With B3LYP-D4/C-PCM with no outer waters, we obtain for the aqueous species TiF₃(OH)(H₂O)₂⁻ (oct., spin mult. 2) a shortest bond length from Ti to F of 1.906 Å, a longest bond length from Ti to F of 1.953 Å, a bond length from Ti to hydroxide of 1.972 Å, a shortest bond length from Ti to water of 2.298 Å and a longest bond length from Ti to water of 2.344 Å.